tetragonal AlMoV2 [P4/mmm, tetragonal] was studied in DFT (r2SCAN), where its interband ε2 at 3 eV equals 22 and its interband ε2 at 5 eV equals 11.